1. zincblende GaAs (space group No. 216), Si(As)-Li(i) pair, charge 0, atom: Li with 1 Si at 2.46 Å, 3 As at 2.52 Å and 6 Ga at 2.80 to 2.91 Å, part of the defect: PBEsol ΔSCF on r2SCAN geometries (remark: such values missed their lab check, which had only other elements; one k-point can split like atoms by about 0.3 eV; less sure, as charge may have moved towards the hole) Li 1s core-level binding energy shift relative to substitutional Li on the Ga site in charge state -2 2.36 eV
2. wurtzite GaN (space group No. 186), Li(Ga)-v(N) pair, charge -1, atom: Li with 3 N at 1.95 Å, part of the defect: PBEsol ΔSCF on r2SCAN geometries (remark: such values missed their lab check, which had only other elements) Li 1s core-level binding energy shift relative to substitutional Li on the Ga site in charge state -2 0.94 eV